Formula & Symmetry & Method & Result \\
\hline
K2NaNbO4 & #82 & r2SCAN meta-GGA & electron density-of-states effective mass 0.69 m₀; Nc at 300 K 1.4e+19 cm^-3; energy difference between the first and second conduction bands 1.40 eV; hole effective mass 17 m₀; DOS effective mass m*_DOS (holes) 29 m₀; 300 K effective density of valence-band states NV 4e+21 cm^-3 \\
C17H14BrNO4 & #2 & r2SCAN+rVV10 & electron density-of-states effective mass 12 m₀; Nc at 300 K 1e+21 cm^-3; energy difference between the first and second conduction bands 0.00 eV; hole effective mass 10 m₀; DOS effective mass m*_DOS (holes) 11 m₀; 300 K effective density of valence-band states NV 8.8e+20 cm^-3 \\
CsKNa2S2 & #99 & r2SCAN+rVV10 & electron density-of-states effective mass 0.32 m₀; Nc at 300 K 4.5e+18 cm^-3; energy difference between the first and second conduction bands 0.69 eV; hole effective mass 2.3 m₀; DOS effective mass m*_DOS (holes) 3.5 m₀; 300 K effective density of valence-band states NV 1.6e+20 cm^-3 \\
Mn3WO6 & #146 & r2SCAN+U & electron density-of-states effective mass 2.4 m₀; Nc at 300 K 9.5e+19 cm^-3; energy difference from the first conduction band to the next with the same spin 0.29 eV; exchange splitting between the conduction band minima of the two spin channels 0.14 eV; hole effective mass 3.9 m₀; DOS effective mass m*_DOS (holes) 8.2 m₀ \\
Ba2ScNpS6 & #14 & r2SCAN+rVV10 & electron density-of-states effective mass 4.2 m₀; Nc at 300 K 2.1e+20 cm^-3; energy difference from the first conduction band to the next with the same spin 0.00 eV; hole effective mass 8.7 m₀; DOS effective mass m*_DOS (holes) 6.0 m₀; 300 K effective density of valence-band states NV 3.7e+20 cm^-3 \\
C18H14Cl4CuN4O10 & #2 & r2SCAN+rVV10 & electron density-of-states effective mass 16 m₀; Nc at 300 K 1.7e+21 cm^-3; energy difference from the first conduction band to the next with the same spin 0.06 eV; exchange splitting between the conduction band minima of the two spin channels 0.05 eV; hole effective mass 7.0 m₀; DOS effective mass m*_DOS (holes) 6.4 m₀ \\
K2Li4SbP & Pmm2 & r2SCAN meta-GGA & electron density-of-states effective mass 0.33 m₀; Nc at 300 K 4.8e+18 cm^-3; energy difference between the first and second conduction bands 0.52 eV; hole effective mass 0.50 m₀; DOS effective mass m*_DOS (holes) 1.2 m₀; 300 K effective density of valence-band states NV 3.1e+19 cm^-3 \\
KCrMo2O8 & #164 & r2SCAN+U & electron density-of-states effective mass 3.4 m₀; Nc at 300 K 1.6e+20 cm^-3; energy difference from the first conduction band to the next with the same spin 0.01 eV; hole effective mass 5.0 m₀; DOS effective mass m*_DOS (holes) 10 m₀; 300 K effective density of valence-band states NV 8.3e+20 cm^-3 \\
beta-KCeF4 & - & r2SCAN+U & electron density-of-states effective mass 33 m₀; Nc at 300 K 4.7e+21 cm^-3; energy difference from the first conduction band to the next with the same spin 0.00 eV; exchange splitting between the conduction band minima of the two spin channels 0.87 eV; DOS effective mass m*_DOS (holes) 22 m₀; 300 K effective density of valence-band states NV 2.6e+21 cm^-3 \\
RbKNaF4 & #36 & r2SCAN meta-GGA & electron density-of-states effective mass 16 m₀; Nc at 300 K 1.6e+21 cm^-3; hole effective mass 11 m₀; DOS effective mass m*_DOS (holes) 15 m₀; 300 K effective density of valence-band states NV 1.5e+21 cm^-3; energy separation to the next valence band of the same spin 0.00 eV \\
PuCl3 & #148 & r2SCAN+rVV10 & electron density-of-states effective mass 23 m₀; Nc at 300 K 2.8e+21 cm^-3; energy difference from the first conduction band to the next with the same spin 0.10 eV; DOS effective mass m*_DOS (holes) 31 m₀; 300 K effective density of valence-band states NV 4.4e+21 cm^-3; energy separation to the next valence band of the same spin 0.03 eV \\
Ba6Si2O & #14 & r2SCAN meta-GGA & electron density-of-states effective mass 0.75 m₀; Nc at 300 K 1.6e+19 cm^-3; energy difference between the first and second conduction bands 0.05 eV; hole effective mass 1.9 m₀; DOS effective mass m*_DOS (holes) 1.9 m₀; 300 K effective density of valence-band states NV 6.5e+19 cm^-3 \\
RbCaPbF7 & #63 & r2SCAN meta-GGA & electron density-of-states effective mass 0.92 m₀; Nc at 300 K 2.2e+19 cm^-3; energy difference between the first and second conduction bands 0.26 eV; hole effective mass 16 m₀; DOS effective mass m*_DOS (holes) 18 m₀; 300 K effective density of valence-band states NV 1.9e+21 cm^-3 \\
Rb3TeF & #221 & r2SCAN+rVV10 & electron density-of-states effective mass 0.27 m₀; Nc at 300 K 3.6e+18 cm^-3; energy difference between the first and second conduction bands 0.50 eV; hole effective mass 1.3 m₀; DOS effective mass m*_DOS (holes) 2.7 m₀; 300 K effective density of valence-band states NV 1.1e+20 cm^-3 \\
Rb3LiCe2Se6 & #12 & r2SCAN+rVV10 & electron density-of-states effective mass 27 m₀; Nc at 300 K 3.6e+21 cm^-3; energy difference between the first and second conduction bands 0.00 eV; hole effective mass 3.0 m₀; DOS effective mass m*_DOS (holes) 8.6 m₀; 300 K effective density of valence-band states NV 6.3e+20 cm^-3 \\
Na2Au2SeS & #38 & r2SCAN meta-GGA & electron density-of-states effective mass 1.3 m₀; Nc at 300 K 3.6e+19 cm^-3; energy difference between the first and second conduction bands 0.04 eV; hole effective mass 0.82 m₀; DOS effective mass m*_DOS (holes) 1.6 m₀; 300 K effective density of valence-band states NV 4.9e+19 cm^-3 \\